First-principles data

hybrid DFT (HSE06) predicts that the (0 1 0) monoclinic Pb₄SSeTe₂ surface (No. 8) (film thickness 6.6 Å) has a calculated band gap of 0.91 eV.

DFT (LDA) predicts that a neutral O monovacancy (site 1 of 12) in monoclinic CdGa₅Al₅O₁₆ (No. 8) (27-atom supercell, referenced to the pure elements) (remark: doubtful: it includes the strain energy of another functional's geometry) has a defect formation energy of 4.52 eV.

DFT (PBEsol) gives a neutral Pt self-interstitial in hexagonal Y₃PtAl₃Ge₂ (No. 189) (27-atom supercell, referenced to the pure elements) a defect formation energy of 1.94 eV.

DFT (r2SCAN) gives a Zn atom occupying a Mg lattice site in monoclinic MgRh₃B (No. 5) (sublattice concentration 1/6) a density of states within about 0.4 eV of the Fermi level of 0.627 states/eV per atom.

BEEF-vdW predicts that Ni substituting for Pd in W2Ir9Pd (P4/mmm) (1 in 4) has a density of states within about 0.4 eV of the Fermi level of 0.741 states/eV per atom.

DFT (PBEsol) gives the (1 1 0) tetragonal Sn₂HgS₃ surface (No. 139) (film thickness 11.5 Å) a calculated band gap of 0.17 eV.

revTPSS predicts that Nb12Ga6BC5 (P-31m) (remark: doubtful: it includes the strain energy of another functional's geometry) has an energy of mixing from Nb2GaC and Nb2GaB in the P63/mmc structure of -7.831 meV/atom.

TM predicts that a neutral Sb monovacancy in cubic Ca₂Sb₂O₇ (No. 227) (periodic cell with 44 atoms) has a net spin moment of the cell of 5 μB and a largest spin moment on one atom of 0.447 μB.

DFT (r2SCAN) predicts that a neutral W antisite on the Ni site in tetragonal WCo₂Ni (No. 123) (periodic cell with 32 atoms) has a mean outward shift of the defect site's first shell of neighbours of 0.053 Å and a largest shift of a host atom of 0.059 Å.

PET-OMAD-S (machine-learned potential) predicts that tetragonal YScAg₄ (No. 123) has an elastic constant C44 of 47.29 GPa and a Poisson's ratio (Hill average) of 0.325.

DFT (r2SCAN) gives the (010) surface of Na2HgF4 (C2/m) (6.8 Å film) a surface energy of 0.47 J/m².

DFT (r2SCAN) predicts that a neutral Au antisite on the Se site (next to 3 Au, 2 Ba and 1 Sc) in monoclinic BaScAuSe₃ (No. 11) (periodic cell with 24 atoms) has a mean outward shift of the defect site's first shell of neighbours of -0.043 Å and a largest shift of a host atom of 0.445 Å.

DFT (r2SCAN) predicts that a Li atom occupying a Na lattice site (site 2 of 2) in rhombohedral Na₂SrSnI₆ (No. 146) (sublattice concentration 1/6) has a lattice constant a of 8.032 Å, a lattice constant c of 21.98 Å, a mean distance from the doped site to its 6 nearest neighbours of 3.099 Å and a change in volume per atom of -1.445 %.

hybrid DFT (HSE06) predicts that a neutral O monovacancy (site 5 of 6) in orthorhombic Hf₃ZrO₈ (No. 38) (periodic cell with 24 atoms) has a largest shift of a host atom of 0.075 Å.

DFT (PBEsol) predicts that monoclinic MgCd₂Zn₅O₈ (No. 6) has a mean electron mass of 0.10 electron masses.

r²SCAN-L gives a Ni atom occupying a Li lattice site in cubic Li₂MgIn (No. 225) (sublattice concentration 1/16) a density of states within about 0.4 eV of the Fermi level of 0.314 states/eV per atom.